Calculated properties

formula	space group	system	functional	remark	result
O6Pb2TiZr	R3m	Zr-site Fe	r2SCAN with HSE06 band edges	this method missed its lab check on levels	ZPL position for hole capture by a center of charge -2 2.67 eV; relaxation energy for hole capture in charge state -2 0.72 eV; mean energy of the phonons coupled to hole capture by a centre of charge -2 64 meV; classical barrier for nonradiative hole capture in charge state -2 1.31 eV; emission linewidth at room temperature for hole capture by the -2 charge state 0.55 eV
GaAs	F-43m	As on Ga's site at the perfect screw dislocation, Burgers vector 1/2⟨110⟩, line along ⟨110⟩, core structure: glide set, reconstructed with a double period, one defect per 16.0 Å of line	DFT (r2SCAN)	-	shortest interatomic distance to As at the core in charge state 0 2.45 Å; net atomic charge of As at the dislocation core from Löwdin population analysis, charge state 0 0.17 e; distance of the lowest-energy site from the dislocation core centre, charge state 0 1.2 Å; Voronoi excess volume, before segregation, of its most favourable core site at charge 0 5.3 %
SiO2 (amorphous, 4.1 surface OH per nm²)	-	N atom (in C8H20HfN2; bonded to 2 C and Hf; one of 2 alike) of the adsorbed product of the step O-H* + O-Hf(NEt2)3* → (O)2Hf(NEt2)2* + HNEt2 (earlier: Hf(NEt2)4 binds at O-H and loses NEt2 as HNEt2), coverage 0.69 × 10¹⁴ cm⁻²	PBEsol ΔSCF on r2SCAN+rVV10 geometries	not checked against measurements; one small patch, and a learned potential made the glass; the surface is metastable, as it has a lower form; the product may have lower forms	core-level N 1s binding-energy shift relative to N bonded to 2 C and Hf in gaseous Hf(NEt2)4 0.13 eV
H diffusion along the Σ13 (31-40)[0001] symmetric tilt grain boundary in hcp Ru	-	-	DFT (r2SCAN)	this method missed its lab check	energy penalty for substitutional occupancy by H relative to its most stable state there 1.07 eV; energy difference between interstitial H and the most stable state of H there 0.00 eV
bare W(110)	-	surface W atom (bonded to H and 10 W; 0.1 Å below the adsorbate-free surface's top heavy atom) beside the adsorbed product of the step Ta(NMe2)5 → Ta(NMe2)4* + NMe2*, coverage 0.88 per nm²	r2SCAN on r2SCAN+rVV10 geometries	the product may have lower forms	ground-state Bader charge of W -0.02 e; Bader charge on W in the core-hole state, including the charge of the hole -0.60 e
gaseous GeCl3(NC4H8)	-	name: trichloro(pyrrolidino)germane	G0W0@ωB97X-D3(BJ)//ωB97X-D3(BJ)	not checked against measurements	vertical ionization energy from occupied level 18 (counted from the HOMO, degenerate levels as one) 23.7 eV; vertical ionization energy from occupied level 19 (counted from the HOMO, degenerate levels as one) 24.4 eV; vertical ionization energy from occupied level 20 (counted from the HOMO, degenerate levels as one) 25.0 eV; vertical ionization energy from occupied level 21 (counted from the HOMO, degenerate levels as one) 26.2 eV; vertical ionization energy from occupied level 22 (counted from the HOMO, degenerate levels as one) 28.7 eV
non-crystalline HfO2 layer over a non-crystalline InGa3Zn2O8 underlayer	-	In atom (bonded to 3 O at 2.04 to 2.13 Å and 1 N at 2.31 Å; bonded to the added N; 5.9 Å into the amorphous InGa3Zn2O8 from the other interface) at an O vacancy with added N (charge +1; 6.7 Å into the amorphous InGa3Zn2O8 from the interface) in a stack	r2SCAN ΔSCF on HSE06 geometries	atoms' shifts narrowly missed their lab check; one small model of the interface; includes a wider rearrangement of the stack	indium 3d binding energy minus its average over the interior of the amorphous InGa3Zn2O8 lacking the defect 0.28 eV
amorphous In-Zn oxide (In:Zn = 5:1)	-	O atom (bonded to 3 In at 2.08 to 2.11 Å), defect-free, quenched sample 4	r2SCAN with semicore states	such values missed their lab check; a learned potential made the glass	nuclear quadrupole coupling constant C_Q of ¹⁷O 3.82 MHz
gas-phase ligand exchange NiCp(NO) + AlCl3 → NiCl(NO) + AlCpCl2	-	-	ωB97X-D3(BJ)	spin-contaminated	molar entropy of the transition structure for elementary step 1 of 2 on the singlet PES relative to the separated reactants (298 K, 1 bar) -159.2 J/(mol K); ZPE correction to the TS enthalpy relative to the isolated reactants (singlet surface, step 1 of 2) 0.3 kJ/mol
diamond cubic Si	Fd-3m	C on Si's site next to S on Si's site, net spin 1 μB at charge +1 and 0 μB at charge 0	hybrid DFT (HSE06)	such barriers missed their lab check, and real ones can be far lower	classical e⁻ capture barrier (CCD curve crossing, q_initial = +1) 1.17 eV; electron capture barrier from Marcus theory (initial charge state +1) 0.83 eV; Marcus-theory energy barrier to hole capture, initial charge 0 0.21 eV
amorphous In2O3	-	O atom (bonded to 4 In; 2.98 Å from the defect) at an O vacancy (charge 0; the missing O was bonded to 4 In; nearest metals In at 1.9 Å, In at 2.1 Å, In at 2.3 Å, In at 2.8 Å and In at 3.9 Å)	DFT (r2SCAN)	not checked against measurements; a learned potential made the glass; the structure isn't a minimum in HSE06; it may ionize in a larger cell; with the core hole its sign may differ	ΔE_B(O 1s, initial state) with respect to the pristine-film O average 0.64 eV; initial-state chemical shift of the O 1s XPS binding energy from the same atom's defect-free value 0.18 eV
H abstraction from the hfac ligand, Rh(hfac)(CO)2* → Rh(CF3C(O)CC(CF3)O)(CO)2* + H*, on Al-covered Rh(211) (5.6 nm⁻²)	-	1.78 nm² cell, hfac: hexafluoroacetylacetonate	optB88-vdW//rev-vdW-DF2	the same calculation in rev-vdW-DF2 missed its lab check on clean surfaces' barriers; the barrier may be too low, as DFT didn't follow the whole path	apparent activation barrier, referenced to the gas-phase reactant -3.23 eV
Ni3Si	Pm-3m	I migration by the interstitial mechanism, at rest I takes a site of Si and pushes that atom out, at the highest saddle for diffusion in three dimensions, I next to 8 Ni and 2 Si, host Ni displaced off the lattice sites	DFT (r2SCAN)	-	Bader charge on I -0.21 e; iodine atomic volume V from Bader partitioning 17.2 Å3
hydroxylated MgO(111), with 13.1 bridging OH per nm²	-	reaction O-H* + ZnEt2 → O-ZnEt* + C2H6 (first ligand exchange), slab area 0.91 nm² per cell	HSE06-D3(BJ)//r2SCAN+rVV10	-	calculated pre-reaction bandgap of the thin slab with surface states included 3.84 eV; slab HOMO energy vs. vacuum before reaction -4.51 eV; lowest unoccupied eigenvalue of the slab prior to the step (E_vac = 0) -0.67 eV; calculated gap between the highest occupied and lowest unoccupied levels of the thin slab at the transition state (surface states included) 2.69 eV; calculated energy gap of the reacted thin slab including surface states once any gaseous product has left 3.79 eV; vacuum-referenced highest occupied level of the reacted slab once any volatile product has desorbed -5.50 eV
Nb	Im-3m	suspended (110)-oriented film, 0.7 nm in thickness,, slab of 3 atomic layers, ordered O adlayer (6.4 atoms/nm²) on the top surface	RPBE on rescaled r2SCAN geometries	this method missed its lab check on elements' work functions	work function Φ averaged over both faces 4.51 eV
a Si vacancy with N in place of C beside it near the interface of SiO2 on the polar faces of 4H-SiC	-	3.2 Å into the 4H-SiC from interface 1, the Si face, (0001), of 4H-SiC against SiO2	hybrid DFT (HSE06)	one site in one model; a broken-symmetry spin state; this method missed its lab check	isotropic C-13 hyperfine coupling of the atom with the most spin at charge state 0 77.9 MHz
gaseous GeMe2(OMe)	-	name: methoxodimethylgermanium	G0W0@ωB97X-D3(BJ)//ωB97X-D3(BJ)	not checked against measurements	vertical ionization energy from occupied level 1 (counted from the HOMO, degenerate levels as one) 7.7 eV; vertical ionization energy from occupied level 2 (counted from the HOMO, degenerate levels as one) 10.2 eV; vertical ionization energy from occupied level 3 (counted from the HOMO, degenerate levels as one) 10.5 eV; vertical ionization energy from occupied level 4 (counted from the HOMO, degenerate levels as one) 11.0 eV; vertical ionization energy from occupied level 5 (counted from the HOMO, degenerate levels as one) 11.1 eV; vertical ionization energy from occupied level 6 (counted from the HOMO, degenerate levels as one) 11.4 eV
amorphous indium zinc oxide with an atomic In:Zn ratio of 2:1	-	H atom (neighbours In at 1.91 Å (which has 3 O), Zn at 1.99 Å (4 O), Zn at 2.07 Å (4 O); nearest O at 2.47 and 2.48 Å) at an O vacancy with one H 3.6 Å away (charge 0; as H on metal; the missing O was bonded to 3 In; the metals nearest to the vacant site are In at 2.0 Å, In at 2.0 Å, In at 2.7 Å, In at 3.4 Å and In at 3.5 Å)	LAK on r2SCAN geometries	not checked against measurements; a learned potential made the glass; it may ionize in a larger cell; this form is never the stable one in HSE06	A_iso(¹H) 40.3 MHz; ¹H hyperfine interaction along the principal axis of weakest coupling 39.0 MHz; principal value of A(¹H) with the second-largest magnitude 39.4 MHz; principal value of A(¹H) with the largest magnitude 42.5 MHz
Y(10-10) surface	P6_3/mmc	16.0 Å thick slab, relaxed (1×1) surface, cleaved between atomic layers 2.13 Å apart, Y atom 1.09 Å below the topmost atom	DFT (r2SCAN)	a lower, probably false magnetic state was set aside	out-of-plane displacement Δz from the bulk site (positive outward) -0.13 Å; in-plane displacement from the bulk position 0.00 Å; closest Y–Y separation 3.451 Å
amorphous multicomponent oxide with In, Ga and Zn cations in a mole ratio of 1:4:1	-	O atom (bonded to 1 In and 2 Ga; 2.72 Å from the defect) at an O vacancy holding one H (charge -1; as H on metal; the missing O was bonded to 1 In and 2 Ga; nearest metals Ga at 1.8 Å, Ga at 2.0 Å, In at 2.5 Å, Zn at 3.3 Å and Ga at 3.4 Å)	HSE06 on r2SCAN geometries	such values missed their lab check; a learned potential made the glass; it may ionize in a larger cell; metals trap two of the electrons, and in HSE06 such forms are almost never as stable as charge +1	nuclear quadrupole coupling constant C_Q of ¹⁷O 5.37 MHz
a-As2Se3	-	reaction As-Se + NH3 → As-NH2 + H-Se of one molecule with one As-Se bond, attack at the As of one AsSe3 unit, 2.5 Å bond taken as typical, leaving Se shared by 2 As with a bridging angle of 88°	PBE0-D3(BJ) on r2SCAN+rVV10 geometries	a learned potential made the glass; the attacked bond doesn't fully break	calculated Γ-point band gap of the cell at the transition state 2.55 eV; calculated E_g(Γ) of the product cell 2.59 eV
a Ge dangling bond (backed by three O) with added OH near the interface of GeO2 on Ge(001)	-	3.6 Å into the amorphous GeO2 from interface 2	DFT (r2SCAN)	one site in one model; a nearby site is lower; a lower state of another sort isn't counted; the site was built around H, so may be tight; a lower structure may be missing; not checked against measurements	passivation reaction energy (negative = exothermic) with O2 and H2 molecules as reservoirs, E_F at mid-gap of Ge -3.88 eV; E(products) − E(reactants) for passivation by H2O yielding 1/2 H2, with ε_F at germanium midgap -1.39 eV
Ge on Si's site near the interface of pseudomorphic Si0.75Ge0.25 on Si(001)	-	0.7 Å into the Si from interface 1, Si coordination 4	HISS	one site in one model; shallow levels aren't counted	lowest-energy charge state over the entire Si0.75Ge0.25 bandgap 0.00 e
ε-TaN(10-11) surface reaction Ta(CH3O)5(NH2)(ad) + H(ad) → Ta(CH3O)4(NH2)(ad) + CH3OH(ad) (N termination)	-	-	rev-vdW-DF2	-	transition-state Ta–O bond length for the bond being broken 3.74 Å; forming O-H bond distance at the TS 1.31 Å; imaginary frequency of the transition state (magnitude, rigid slab) 1320 cm-1; net adsorbate charge at the transition state from Bader analysis -0.99 e; ZPVE correction to the forward barrier height -0.20 eV
AlRu	Pm-3m	Ru-site Cr, chemical-potential range limited by precipitation of the pure elements or by vacancies forming spontaneously, without other compounds as competing phases	DFT (r2SCAN)	not checked against measurements	solution energy of Cr under Ru-rich conditions, relative to bulk Cr 0.64 eV; solution energy of Cr under Al-rich conditions, relative to bulk Cr -0.79 eV
adsorbed CH2CCH2 → adsorbed CH2CCH + adsorbed H on η2-CuAl(001) with Al/Cu termination, lattice axes labelled so that b < c < a	-	-	harmonic transition-state theory on RPBE//rev-vdW-DF2	-	base-10 logarithm of the forward reaction rate constant in s⁻¹ at 200 °C -4.0; base-10 logarithm of the forward reaction rate constant in s⁻¹ at 300 °C -1.0; base-10 logarithm of the forward reaction rate constant in s⁻¹ at 400 °C 1.1; log10 of the site-normalized backward rate constant in s⁻¹ at unit coverages, 300 °C 5.9; log10 of the reactive sticking coefficient at 300 °C -5.2
short-circuited capacitor of tetragonal P4mm PbZr0.5Ti0.5O3(001) with TiN(001) electrodes	-	17 cation planes thick, ending in PbO, ordered alloy, rock-salt TiN strained to fit the film, abrupt single-domain model, planes counted from the interface that the polarization points away from	r2SCAN+rVV10	not checked against measurements; the electrode is strained by up to 5.5%	g(E_F) for cation layer 13 0.0011 per eV per cation; g(E_F) for cation layer 14 0.0016 per eV per cation; g(E_F) for cation layer 15 0.030 per eV per cation; g(E_F) for cation layer 16 0.016 per eV per cation; g(E_F) for cation layer 17 0.54 per eV per cation
In2O3 (Ia-3) with Hf on 1.56% of the In sites (4.8×10²⁰ cm⁻³)	-	periodic array of neutral dopants, site beside 6 O, at the undoped r2SCAN lattice, site symmetry 2, no spin-orbit coupling	LAK on r2SCAN geometries	not checked against measurements; another form is close in energy, and other methods may prefer it	change in energy with doping of the lowest level arising from valence band edge splitting -0.156 eV; VBM spectral weight (lowest split component) 11 %; ΔE on doping of the 2nd-lowest split VBM level -0.010 eV; spectral weight carried by the second-lowest component of the split valence band maximum 86 %
RuSi	Pm-3m	V on Ru's site, rich limits set by the pure elements or spontaneous vacancies, ignoring other compounds	RPBE on r2SCAN geometries	not checked against measurements; the lone guest isn't fully relaxed	solution energy of V under Ru-rich conditions, relative to bulk V 0.28 eV; solution energy of V under Si-rich conditions, relative to bulk V -0.19 eV
the aqueous cleavage of the Si-O bond of Si(OH)F2-OSiH3 (a cluster model of SiO2) by H3PO4	-	6 further explicit waters, etchant at 1 mol/L, associative path	r2SCAN-D4/SMD//B3LYP-D4	this method missed its lab check; in ωB97M-V/SMD it lies below a neighboring minimum, so is no barrier from that side	Gibbs free energy of the second transition state (H transfer) relative to the separated reactants at 25 °C 40.8 kJ/mol; Gibbs energy ΔG of the Si–O bond-breaking transition state TS3 at 25 °C referenced to infinitely separated reactants 48.2 kJ/mol
beta-Ga2O3	C2/m	Zn on Ga's site next to a vacancy of O, in its lowest form at each charge	hybrid DFT (HSE06)	not checked against measurements	lowest eigenvalue of the elastic dipole tensor in charge state -1, with the Fermi level at the VBM (positive for lattice expansion) -6.1 eV; elastic dipole tensor, middle principal component, q = -1, E_F at VBM, positive if the defect expands the lattice 2.0 eV; P_max(q = -1, E_F = E_VBM), largest eigenvalue of the elastic dipole tensor (positive = expansion) 3.2 eV
monoclinic HfO2(001) film with Ti3AlC(001) top and bottom electrodes	-	C atom (bonded to 6 Ti at 2.03 to 2.16 Å; 4.1 Å from the defect's centre; 2.0 Å into the electrode from the electrode's outer plane) at N on C's site (2.1 Å into the electrode from the electrode's outer plane) in a stack	PBEsol ΔSCF on r2SCAN geometries	atoms' shifts narrowly missed their lab check; one small model of the interface; the stack's own moments are left out	C 1s core-level shift relative to the same atom in the defect-free structure 0.02 eV; C 1s initial-state shift referenced to the same atom without the defect 0.02 eV; final-state contribution to the C 1s core-level shift relative to the same atom without the defect 0.00 eV